DFT results

crystal & system & method & remark & polar angle of the tail axis measured from the substrate normal [°] \\
\hline
clean Ni(111) & ordered monolayer of the amine C10H6F17N (R-NH2 → RNH2*, R = 1H,1H,2H,2H-perfluorodecyl), 3.21 molecules per nm², 1 per cell & rev-vdW-DF2 & this kind of calculation missed its lab check; such tilts were far too large & 44 \\
ZrO$_{2}$(001) (monoclinic, clean surface) & ordered monolayer of the carboxylic acid C11H5F17O2 (R-COOH → RCOO* + H*, R = 1H,1H,2H,2H-perfluorodecyl, H* on a surface anion), 1.86 molecules per nm², 1 per cell & rev-vdW-DF2 & this kind of calculation missed its lab check; such tilts were far too large; includes a rearrangement of the surface & 64 \\
clean Ru(0001) & ordered monolayer of the carboxylic acid C12H22O2 (R-COOH → RCOO* + ½ H2, R = undec-10-enyl), 5.29 molecules per nm², 1 per cell & rev-vdW-DF2 & this kind of calculation missed its lab check; such tilts were far too large & 8 \\